Simulation summary

TiN(001)/amorphous Al2O3/TiN(001) with an excess of 5.2 O atoms nm⁻², N atom (bonded to 5 Ti at 2.04 to 2.20 Å; 2.3 Å from the defect's centre; in the electrode's outer plane) at Si on Al's site (2.2 Å into the amorphous Al2O3 from the electrode's outer plane) in a stack by r2SCAN ΔSCF (remark: atoms' shifts narrowly missed their lab check; one small model of the interface; the stack has a lower, rebuilt form) -> core-level N 1s binding energy (from the Fermi level, calibrated to one measured line) 396.48 eV, core-level N 1s binding-energy shift (relative to the mean line inside the electrode without the defect) -0.81 eV
Zr in P6_3/mmc, palladium interstitial (Pd_i) by RPBE on r2SCAN geometries (remark: not checked against measurements) -> solution energy (against bulk Pd) 0.91 eV
MoC in P-6m2, gallium substitutional on molybdenum (Ga_Mo) by optB86b-vdW on r2SCAN geometries (remark: not checked against measurements) -> solution energy (against bulk Ga and bulk Mo) 4.22 eV
low quartz (SiO2), hydrogen–vacancy defect pair (H_i–V_O), spin magnetic moments of 0 and 1 μB in charge states +3 and +2, respectively by HISS (remark: one charge is never the lowest (negative U); the pair isn't bound at some charges; an unsure charge correction; the carrier changes its orbital on the way; such barriers missed their lab check, and real ones can be far lower) -> Marcus capture barrier (electron capture at charge +3) 0.70 eV, classical capture barrier from the configuration-coordinate curves (hole capture at charge +2) 0.61 eV, Marcus capture barrier (hole capture at charge +2) 0.24 eV
isolated In adatom on W(110) by transition-state theory on RPBE with r2SCAN+rVV10's prefactor (remark: the same calculation in r2SCAN+rVV10 missed its lab check on barriers) -> rate per path of hopping in the easiest direction (25 °C) 1.6e+09 s⁻¹, rate per path of hopping in the easiest direction (100 °C) 7e+09 s⁻¹, rate per path of hopping in the easiest direction (250 °C) 3.6e+10 s⁻¹, rate per path of hopping in the easiest direction (400 °C) 9.1e+10 s⁻¹
single layer SnSiS2 of SnS type (upper: Si and S, lower: Sn and S), lowest-energy configuration from a 2 × 2 cell search at the polar-phase lattice constants, P1 by r2SCAN+rVV10 (remark: not checked against measurements; only roughly relaxed, and may have returned to the polar or another known form) -> magnitude of the electrostatic potential step across it 0.92 V, thickness between its outer atomic planes 3.31 Å
an extra Re atom in amorphous ZrB2, relaxed from the largest voids, mean over sites by RPBE on r2SCAN geometries (remark: the same calculation in r2SCAN missed its lab check; a learned potential made the glass; single hops understate the barrier to diffusion) -> barrier of the easiest single hop 2.88 eV, solution energy at the easiest hop's saddle (against bulk Re) 2.92 eV
In-Zn-O in the amorphous phase (In:Zn at. ratio 5:1), O atom (bonded to 4 In at 2.09 to 2.39 Å) (the higher in coupling of 2 such), non-defective cell, melt-quench realization 3 by r2SCAN with semicore states (remark: such values missed their lab check; a learned potential made the glass) -> quadrupole coupling C_Q of ¹⁷O 2.43 MHz
crystalline AlAs (F-43m) containing 6.25 Cd_Al impurities per hundred Al sites (1.4×10²¹ cm⁻³), periodic dopants in the neutral charge state, lattice vectors of the r2SCAN-relaxed undoped host, spin-orbit effects omitted by HSE06 on r2SCAN geometries (remark: not checked against measurements) -> dopant scattering potential for holes (rms matrix element times cell volume, between states 0.78 Å⁻¹ apart and 0.18 eV from the band edge) 120 eV Å³
Cl adatom on F-precovered (10.1 per nm²), Si-terminated PtSi(011) (axes b < a < c), simulation cell of 1.58 nm² in the surface plane by rev-vdW-DF2 (remark: the surface itself rearranges; the layer rearranges into a higher form than its reference, and a lower one may exist; an adsorbed state may be short-lived; the layer has a lower arrangement that the search missed; may include a further rebuilding of the surface) -> net Bader charge on the adsorbate -0.67 e, work function change on adsorption -0.27 eV, highest harmonic wavenumber of the adsorbate 358 cm-1
zircon (ZrSiO4), vacancy–nitrogen defect pair (V_O–N_O), charge +3, atom: Zr with 6 O at 2.04 to 2.32 Å and 1 N at 2.38 Å, 2.4 Å from the defect by r2SCAN ΔSCF (remark: such values missed their lab check, which had only other elements) -> core-level Zr 3d binding-energy shift (relative to the perfect crystal) 0.93 eV, initial-state part of the Zr 3d shift (relative to the perfect crystal) 0.97 eV, final-state (screening) part of the Zr 3d shift (relative to the perfect crystal) -0.04 eV
cyclo[CCH2CH2CHCHCH2CH2CH] adsorbed on Rh(100) by rev-vdW-DF2 -> net Bader charge on the adsorbate -0.31 e, work function change on adsorption (one adsorbate per 1.16 nm²) -1.06 eV, highest harmonic wavenumber of the adsorbate 2988 cm-1
a-InGaZnO4 surface with an areal OH density of 6.9 × 10¹⁴ cm⁻², reaction O-H* + SiH2Cl2 → O-SiH2Cl* + HCl (first ligand exchange), periodic cell with a 1.16 nm² cross section by r2SCAN+rVV10 (remark: one patch of a glass that a learned potential made) -> length of the new Si-O bond in the product 1.60 Å
gas-phase dissociative electron attachment e⁻ + Zr(NHtBu)(OMe)3 → Zr(NHtBu)(OMe)2 + OCH3⁻ by B2GP-PLYP-D3(BJ)//ωB97X-D3(BJ) (remark: not checked against measurements) -> thermochemical threshold energy at 0 K 3.44 eV
amorphous Ga-Zn oxide (Ga:Zn = 2:1), O atom (bonded to 2 Ga and 1 Zn; 3.20 Å from the defect) at interstitial H (charge +1; as a hydroxyl; nearest metals Ga at 2.3 Å, Ga at 2.4 Å, Ga at 2.6 Å, Zn at 2.6 Å and Zn at 3.0 Å) by LAK on r2SCAN geometries (remark: such values missed their lab check; a learned potential made the glass) -> quadrupole coupling C_Q of ¹⁷O 4.84 MHz
a-In–Ga–Zn–O with cation ratio In:Ga:Zn = 1:3:6, O atom (neighbours Ga at 1.82 Å (which has 4 O), Zn at 1.93 Å (4 O), Zn at 1.93 Å (5 O)), pristine structure from quench run 6, 1 eV line broadening, absolute energy scale set by the measured peak of ZnO by r2SCAN with a full core hole (remark: not checked against measurements; a learned potential made the glass) -> peak cross-section of the O K-edge absorption (1st of 3 peaks) 1.19 Mb, peak cross-section of the O K-edge absorption (2nd of 3 peaks) 0.73 Mb, peak cross-section of the O K-edge absorption (3rd of 3 peaks) 0.46 Mb